Crystal, System, Method, Remark, Result
MoF6(a) → MoF5(a) + F(a) on the Mo(321) surface with a preadsorbed fluorine density of 10.8 atoms/nm², 1.11 nm² cell, harmonic transition-state theory on r2SCAN+rVV10//rev-vdW-DF2, "the same calculation in rev-vdW-DF2 missed its lab check on clean surfaces' barriers; it may split as it lands; may be too fast, as any rise to the separated fragments isn't counted", log10 of the forward rate constant in s⁻¹ at 200 °C 10.2; log10 of the forward rate constant in s⁻¹ at 300 °C 10.5; log10 of the forward rate constant in s⁻¹ at 400 °C 10.8
"loss of one H atom from adsorbed IrH(PF3)4 to the Ir(111) surface, leaving Ir(PF3)4* and H*, at a PF3 precoverage of 1.9 per nm²", 1.61 nm² cell, harmonic transition-state theory on r2SCAN+rVV10//rev-vdW-DF2, "the same calculation in rev-vdW-DF2 missed its lab check on clean surfaces' barriers; an adsorbed state may be short-lived; only a state on top of the layer, and a chemisorbed one may have been missed; no saddle, as the path falls straight to the products; may be too fast, as any rise to the separated fragments isn't counted; further bonds break past the saddle", log10 of the forward rate constant in s⁻¹ at 200 °C 13.0; log10 of the forward rate constant in s⁻¹ at 300 °C 12.8; log10 of the forward rate constant in s⁻¹ at 400 °C 12.6
CH3OH(a) → CH3O(a) + H(a) on the Al-terminated (100) face of NiAl, -, harmonic transition-state theory on RPBE//rev-vdW-DF2, -, log10 of the forward rate constant in s⁻¹ at 200 °C 11.2; log10 of the forward rate constant in s⁻¹ at 300 °C 11.5; log10 of the forward rate constant in s⁻¹ at 400 °C 11.8; log10 of the reverse reaction rate per site in s⁻¹ at unit coverages and 300 °C -1.0; log10 of the reactive uptake coefficient per gas-surface collision at T = 300 °C -0.7
reaction AlH3(N(CH3)3)* → AlH2(N(CH3)3)* + H* on Ru(0001) precovered with 5.9 Cl per nm², 1.02 nm² cell, harmonic transition-state theory on optB88-vdW//rev-vdW-DF2, "the same calculation in rev-vdW-DF2 missed its lab check on clean surfaces' barriers; no saddle, as the path falls straight to the products; may be too fast, as any rise to the separated fragments isn't counted", "log10 of the forward rate constant in s⁻¹ at 200 °C 12.3; log10 of the forward rate constant in s⁻¹ at 300 °C 12.3; log10 of the forward rate constant in s⁻¹ at 400 °C 12.2; log₁₀ of the reaction probability per gas-surface collision at 300 °C, without blocking by the layer 0.0"
reaction Rh(CH2CHCHCH2)(Cp)* → Rh(cyclo[CCHCHCHCH])(CH2CHCHCH2)* + H* on Rh(211) precovered with 11.2 H per nm², 1.78 nm² cell, harmonic transition-state theory on RPBE//rev-vdW-DF2, "may be too fast, as any rise to the separated fragments isn't counted", "log10 of the forward rate constant in s⁻¹ at 200 °C 7.3; log10 of the forward rate constant in s⁻¹ at 300 °C 8.3; log10 of the forward rate constant in s⁻¹ at 400 °C 9.0; log₁₀ of the reaction probability per gas-surface collision at 300 °C, without blocking by the layer -9.8"
"dissociation of adsorbed SiH2I2 into adsorbed SiHI2 and H on F-covered, Si-terminated tetragonal MoSi2(112) (14.5 F nm⁻²)", 1.24 nm² cell, harmonic transition-state theory on optB88-vdW//rev-vdW-DF2, "the same calculation in rev-vdW-DF2 missed its lab check on clean surfaces' barriers; the surface itself rearranges; an adsorbed state may be short-lived; the layer has a lower arrangement that the search missed; the layer rearranges into a higher form than its reference, and a lower one may exist; may include a further rebuilding of the surface", log10 of the forward rate constant in s⁻¹ at 200 °C -0.9; log10 of the forward rate constant in s⁻¹ at 300 °C 1.4; log10 of the forward rate constant in s⁻¹ at 400 °C 3.1
reaction RuF* → Ru* + F* on Ru/Si-terminated CsCl-type RuSi(110) precovered with 4.1 F per nm², 0.97 nm² cell, harmonic transition-state theory on rev-vdW-DF2, this method missed its lab check on clean surfaces' barriers; the surface itself rearranges, log10 of the forward rate constant in s⁻¹ at 200 °C 2.9; log10 of the forward rate constant in s⁻¹ at 300 °C 4.6; log10 of the forward rate constant in s⁻¹ at 400 °C 5.7; log10 of the reverse reaction rate per site in s⁻¹ at unit coverages and 300 °C 6.5
reaction NiCp(NO)* → Ni(Cp)* + NO* on Ni-terminated δ-Ni2Si(100) (axes b < a < c) precovered with 4.8 I per nm², 1.05 nm² cell, harmonic transition-state theory on r2SCAN+rVV10//rev-vdW-DF2, "the same calculation in rev-vdW-DF2 missed its lab check on clean surfaces' barriers; no saddle was found on the path; may be too fast, as any rise to the separated fragments isn't counted", "log10 of the forward rate constant in s⁻¹ at 200 °C 10.6; log10 of the forward rate constant in s⁻¹ at 300 °C 11.2; log10 of the forward rate constant in s⁻¹ at 400 °C 11.6; log₁₀ of the reaction probability per gas-surface collision at 300 °C, without blocking by the layer 0.0"
elementary step Al(CH3)3(ads) + ZrBr4(ads) → Al(CH3)3Br(ads) + ZrBr3(ads) on Al-terminated D0_23 ZrAl3(110), -, harmonic transition-state theory on r2SCAN+rVV10//rev-vdW-DF2, "the same calculation in rev-vdW-DF2 missed its lab check on barriers; close to its periodic image, so may depend on the cell's size", "log10 of the site-normalized forward rate constant in s⁻¹ at unit coverages, 200 °C -6.3; log10 of the site-normalized forward rate constant in s⁻¹ at unit coverages, 300 °C -2.9; log10 of the site-normalized forward rate constant in s⁻¹ at unit coverages, 400 °C -0.5; log10 of the reverse reaction rate per site in s⁻¹ at unit coverages and 300 °C 5.8"
decomposition of chemisorbed or physisorbed HfI3 to surface-bound HfI2 and I on Hf/N-terminated HfN(100), -, harmonic transition-state theory on optB88-vdW//rev-vdW-DF2, the same calculation in rev-vdW-DF2 missed its lab check on barriers, log10 of the forward rate constant in s⁻¹ at 200 °C 10.8; log10 of the forward rate constant in s⁻¹ at 300 °C 11.1; log10 of the forward rate constant in s⁻¹ at 400 °C 11.3; log10 of the reverse reaction rate per site in s⁻¹ at unit coverages and 300 °C 9.7
reaction Al(C2H5)(EtCp)* → Al(EtCp)* + C2H5* on Al/Ru-terminated RuAl(110), -, harmonic transition-state theory on RPBE//rev-vdW-DF2, "an adsorbate's ring lies on the surface, and has nearly left its metal", log10 of the forward rate constant in s⁻¹ at 200 °C 3.5; log10 of the forward rate constant in s⁻¹ at 300 °C 5.0; log10 of the forward rate constant in s⁻¹ at 400 °C 6.0
the reaction cyclo[C(CHC)CCHCHCH]* → cyclo[C(CH)CCHCHCH]* + C* on Al-terminated Ni2Al3(10-11), -, harmonic transition-state theory on RPBE//rev-vdW-DF2, -, log10 of the forward rate constant in s⁻¹ at 200 °C 1.9; log10 of the forward rate constant in s⁻¹ at 300 °C 3.8; log10 of the forward rate constant in s⁻¹ at 400 °C 5.2; log10 of the reverse reaction rate per site in s⁻¹ at unit coverages and 300 °C 2.2
the reaction Ni(CH2CHCH2)(CH2CHCH)* → Ni(CH2CHCH2)* + CH2CHCH* on Ni/Si-terminated NiSi(010) (axes b < a < c), -, harmonic transition-state theory on r2SCAN+rVV10//rev-vdW-DF2, the same calculation in rev-vdW-DF2 missed its lab check on barriers, log10 of the forward rate constant in s⁻¹ at 200 °C 6.0; log10 of the forward rate constant in s⁻¹ at 300 °C 7.2; log10 of the forward rate constant in s⁻¹ at 400 °C 8.1; log10 of the reverse reaction rate per site in s⁻¹ at unit coverages and 300 °C -2.3
the reaction NH2NH* → NHNH* + H* on Pt(111), -, harmonic transition-state theory on rev-vdW-DF2, this method missed its lab check on barriers, log10 of the forward rate constant in s⁻¹ at 200 °C 5.1; log10 of the forward rate constant in s⁻¹ at 300 °C 6.6; log10 of the forward rate constant in s⁻¹ at 400 °C 7.6; log10 of the reverse reaction rate per site in s⁻¹ at unit coverages and 300 °C 7.6
MoI2(a) → MoI(a) + I(a) on the Si-terminated (110) face of Mo5Si3, -, harmonic transition-state theory on RPBE//rev-vdW-DF2, "the barrier may be too low, as DFT didn't follow the whole path", log10 of the forward rate constant in s⁻¹ at 200 °C -0.5; log10 of the forward rate constant in s⁻¹ at 300 °C 1.8; log10 of the forward rate constant in s⁻¹ at 400 °C 3.4; log10 of the reverse reaction rate per site in s⁻¹ at unit coverages and 300 °C 5.9